rev-vdW-DF2 run on ZrTiSnS6 (R-3), ordering with R-3 symmetry, 0% of pairs unlike finished: energy difference ΔE with respect to the R3 ordered configuration = -7.577 meV per atom
HISS run on As3SeS2Cl3 (P1), ordering with P1 symmetry, 40% of pairs unlike (remark: doubtful: it includes the strain energy of another functional's geometry) finished: energy difference ΔE with respect to the R3 ordered configuration = 72.35 meV per atom
optPBE-vdW run on Zr6O3N (R32), ordering with R32 symmetry, 50% of pairs unlike (remark: doubtful: it includes the strain energy of another functional's geometry) finished: energy difference ΔE with respect to the R3 ordered configuration = 4.214 meV per atom
PET-OMat-S (machine-learned potential) run on PtNi3S6 (R-3), R-3 order with 12% unlike pairs finished: energy difference ΔE with respect to the R3 ordered configuration = 4.914 meV per atom